Computed values

LaPd4Ge (space group Cmmm, no. 65) was studied in r2SCAN, where its ε_1 at 633 nm equals -6.8 and its imaginary part of the dielectric constant at a wavelength of 633 nm equals 16.
Zr4RhSi (space group I422, no. 97) was studied in r2SCAN, where its ε_1 at 633 nm equals -9.3 and its imaginary part of the dielectric constant at a wavelength of 633 nm equals 21.